Calculated properties

## gaseous BCl2(hmds), name: (bis(trimethylsilyl)amino)dichloroborane
ωB97M-V//ωB97X-D3(BJ) results
ΔE for cation relaxation from the neutral equilibrium structure: -0.79 eV

## amorphous InGaZnO4 of low density (5.53 g/cm³), O atom (bonded to 1 In and 2 Ga; 3.16 Å from the defect) at an O vacancy with one H 2.7 Å away (charge -1; as H on metal; the missing O was bonded to 1 Ga and 2 Zn; the metals nearest to the vacant site are Ga at 1.4 Å, Zn at 1.8 Å, Ga at 2.9 Å, Zn at 3.4 Å and Ga at 3.7 Å)
LAK on r2SCAN geometries results
remark: such values missed their lab check; a learned potential made the glass; metals trap two of the electrons, and in HSE06 such forms are almost never as stable as charge +1
electric quadrupole coupling constant C_Q of the O-17 nucleus: 5.16 MHz

## OH-terminated α-cristobalite SiO2(101) with 4.9 single Si-OH groups per nm², band of the bend of OH bonded to B (mixed with the Si-O stretch of O bonded to B and Si; B-O stretch of O bonded to B and Si; the higher in wavenumber of 2 such; one mode per cell) at the reacting site before the step B-O-H* + HfCl4 → B-O-HfCl3* + HCl (earlier: BCl3 binds at O-H and loses Cl as HCl, then H2O replaces the grafted group's Cl with OH, releasing HCl (twice)), 1.6 nm² cell
DFT (PBEsol) results
remark: such values missed their lab check in r2SCAN+rVV10
band position (harmonic approximation): 1071 1/cm

## Ta2N [P-3m1], free-standing 0.44 nm thick (10-10) film, 5 atomic layers, both faces Ta-terminated and cut 0.89 Å above the next Ta layer, 300 K, current along [1-210]
PBEsol on rescaled r2SCAN geometries results
remark: not checked against measurements
G_ball/W (ΔE_F = -0.2 eV): 9.05 G₀/nm
G_ball/W (ΔE_F = -0.1 eV): 8.46 G₀/nm
G_ball/W (ΔE_F = +0.1 eV): 6.48 G₀/nm
G_ball/W (ΔE_F = +0.2 eV): 5.95 G₀/nm